ωB97X-D3(BJ) gives gaseous P(SH)2 (name: bis(sulfanyl)phosphorus) a Hirshfeld charge on the P atom of 0.02 e, a Hirshfeld charge on each sulfanyl ligand of -0.01 e, a Hirshfeld spin population on the P atom of 0.70 and a Hirshfeld spin population on each sulfanyl ligand of 0.15.

ωB97X-D3(BJ) gives gaseous PFBr2 (name: dibromofluorophosphine) a Hirshfeld charge on the P atom of 0.26 e, a Hirshfeld charge on the F atom of -0.12 e and a Hirshfeld charge on each Br atom of -0.07 e.

ωB97X-D3(BJ) predicts that gaseous PI2⁺ (singlet, cation of: phosphorus diiodide) has a Hirshfeld charge on the P atom of 0.34 e and a Hirshfeld charge on each I atom of 0.33 e.

ωB97X-D3(BJ) gives gaseous P(O)H2⁻ (singlet, anion of: dihydridooxophosphorus) a Hirshfeld charge on the P atom of -0.19 e, a Hirshfeld charge on the O atom of -0.59 e and a Hirshfeld charge on each H atom of -0.11 e.

ωB97X-D3(BJ) predicts that gaseous PHMe2⁺ (doublet, cation of: dimethylphosphine) has a Hirshfeld charge on the P atom of 0.50 e, a Hirshfeld charge on the lone H on the central P of 0.08 e, a Hirshfeld charge on each methyl ligand of 0.21 e, a Hirshfeld spin population on the P atom of 0.76, a Hirshfeld spin population on the lone H on the central P of 0.04 and a Hirshfeld spin population on each methyl ligand of 0.1.

ωB97X-D3(BJ) predicts that gaseous PMe2Ph (name: dimethyl(phenyl)phosphine) has a Hirshfeld charge on the P atom of 0.11 e, a Hirshfeld charge on each methyl ligand of -0.02 e and a Hirshfeld charge on the phenyl ligand of -0.07 e.

ωB97X-D3(BJ) gives gaseous PH2(SiMe3) (name: (trimethylsilyl)phosphine) a Hirshfeld charge on the P atom of -0.08 e, a Hirshfeld charge on each lone H on the central P of 0.00 e and a Hirshfeld charge on the trimethylsilyl ligand of 0.09 e.

ωB97X-D3(BJ) gives gaseous P(NMe2)3 (name: tris(dimethylamino)phosphine) a Hirshfeld charge on the P atom of 0.21 e, a least positive Hirshfeld charge on one dimethylamido ligand of -0.08 e and a most positive Hirshfeld charge on one dimethylamido ligand of -0.07 e.

ωB97X-D3(BJ) predicts that gaseous P(OMe)3⁺ (doublet, cation of: trimethoxyphosphine) has a Hirshfeld charge on the P atom of 0.59 e, a Hirshfeld charge on each methoxo ligand of 0.14 e, a Hirshfeld spin population on the P atom of 0.59 and a Hirshfeld spin population on each methoxo ligand of 0.14.

ωB97X-D3(BJ) gives gaseous PCl2(OtBu)⁺ (doublet, cation of: (tert-butoxy)dichlorophosphine) a Hirshfeld charge on the P atom of 0.48 e, a least positive Hirshfeld charge on one Cl atom of 0.12 e, a most positive Hirshfeld charge on one Cl atom of 0.14 e, a Hirshfeld charge on the tert-butoxo ligand of 0.27 e, a Hirshfeld spin population on the P atom of 0.54 and a lowest Hirshfeld spin population on one Cl atom of 0.14.

ωB97X-D3(BJ) predicts that gaseous POCl2 (name: dichlorooxophosphorus) has a Hirshfeld charge on the P atom of 0.38 e, a Hirshfeld charge on the O atom of -0.32 e, a Hirshfeld charge on each Cl atom of -0.03 e, a Hirshfeld spin population on the P atom of 0.49, a Hirshfeld spin population on the O atom of 0.22 and a Hirshfeld spin population on each Cl atom of 0.14.

ωB97X-D3(BJ) predicts that gaseous PCl3⁺ (doublet, cation of: phosphorus trichloride) has a Hirshfeld charge on the P atom of 0.45 e, a Hirshfeld charge on each Cl atom of 0.18 e, a Hirshfeld spin population on the P atom of 0.54 and a Hirshfeld spin population on each Cl atom of 0.15.

ωB97X-D3(BJ) gives gaseous P(CF3)2 (name: bis(trifluoromethyl)phosphorus) a Hirshfeld charge on the P atom of 0.16 e, a Hirshfeld charge on each trifluoromethyl ligand of -0.08 e, a Hirshfeld spin population on the P atom of 0.85 and a Hirshfeld spin population on each trifluoromethyl ligand of 0.07.

ωB97X-D3(BJ) gives gaseous PH2I (name: iodophosphine) a Hirshfeld charge on the P atom of 0.07 e, a Hirshfeld charge on each H atom of 0.00 e and a Hirshfeld charge on the I atom of -0.07 e.

ωB97X-D3(BJ) gives gaseous PMe2(NCO) (name: (isocyanato)dimethylphosphine) a Hirshfeld charge on the P atom of 0.20 e, a Hirshfeld charge on each methyl ligand of -0.01 e and a Hirshfeld charge on the isocyanato ligand of -0.19 e.

ωB97X-D3(BJ) gives gaseous PI2 (name: phosphorus diiodide) a Hirshfeld charge on the P atom of 0.05 e, a Hirshfeld charge on each I atom of -0.02 e, a Hirshfeld spin population on the P atom of 0.74 and a Hirshfeld spin population on each I atom of 0.13.

ωB97X-D3(BJ) predicts that gaseous POF3 (name: phosphoryl fluoride) has a Hirshfeld charge on the P atom of 0.61 e, a Hirshfeld charge on the O atom of -0.36 e and a Hirshfeld charge on each F atom of -0.08 e.

ωB97X-D3(BJ) gives gaseous POI⁻ (doublet, anion of: iodooxophosphorus) a Hirshfeld charge on the P atom of -0.08 e, a Hirshfeld charge on the O atom of -0.45 e, a Hirshfeld charge on the I atom of -0.47 e, a Hirshfeld spin population on the P atom of 0.71, a Hirshfeld spin population on the O atom of 0.24 and a Hirshfeld spin population on the I atom of 0.06.

ωB97X-D3(BJ) predicts that gaseous P(OH)⁻ (doublet, anion of: hydroxophosphorus) has a Hirshfeld charge on the P atom of -0.75 e, a Hirshfeld charge on the hydroxo ligand of -0.25 e, a Hirshfeld spin population on the P atom of 0.89 and a Hirshfeld spin population on the hydroxo ligand of 0.11.

ωB97X-D3(BJ) predicts that gaseous PMe2(SMe) (name: (methanethiolato)dimethylphosphine) has a Hirshfeld charge on the P atom of 0.10 e, a Hirshfeld charge on each methyl ligand of -0.02 e and a Hirshfeld charge on the methanethiolato ligand of -0.06 e.

ωB97X-D3(BJ) gives gaseous PHCl2 (name: dichlorophosphine) a Hirshfeld charge on the P atom of 0.18 e, a Hirshfeld charge on the H atom of 0.00 e and a Hirshfeld charge on each Cl atom of -0.09 e.

ωB97X-D3(BJ) predicts that gaseous POBr3⁺ (doublet, cation of: tribromooxophosphorus) has a Hirshfeld charge on the P atom of 0.38 e, a Hirshfeld charge on the O atom of -0.09 e, a least positive Hirshfeld charge on one Br atom of 0.21 e, a most positive Hirshfeld charge on one Br atom of 0.29 e, a Hirshfeld spin population on the P atom of 0.02 and a Hirshfeld spin population on the O atom of 0.67.